| compound | symmetry | method | remark | net moment [μB/atom] |
|---|---|---|---|---|
| elpasolite-type Cs₂AgInF₆ | - | r2SCAN | - | 0.00 |
| Si(NH₂)N | Pca2₁ | r²SCAN+rVV10 | - | 0.00 |
| cesium lithium indium sulfide Cs₂Li₃InS₄ | P4₂22 | r2SCAN | - | 0.00 |
| BaTh₄Ir₅ intermetallic | Cmcm | PBE | - | 0.00 |
| Sn₂TeO₇ | P2₁2₁2 | r²SCAN+rVV10 | - | 0.00 |
| Li2Er8H8S9 | R-3m | r2SCAN | 4f moments left out | 0.00 |
| scandium zirconium telluride ScZr₂Te₆ | P-31m | PBE | - | 0.00 |
| zirconium niobium selenide ZrNbSe₄ | P2/m | optB86b-vdW | - | 0.00 |
| manganese nickel antimonide Mn₂Ni₃Sb₂ | P-4m2 | r2SCAN | - | 1.21 |
| Ca2ZnGe2OS6 | P-421m | r2SCAN | - | 0.00 |
| RbNbO3 | R3m | r2SCAN | - | 0.00 |
| calcium magnesium antimonide CaMg₂Sb₂ | P-3m1 | r²SCAN+rVV10 | - | 0.00 |
| ZnGe₅AsF | Imma | r2SCAN | - | 0.00 |
| TiNiP | Pnma | r2SCAN | - | 0.00 |
| iridium arsenide IrAs | P6₃/mmc | PBE | - | 0.00 |
| Li₂AcSn intermetallic | Fm-3m | r2SCAN | - | 0.00 |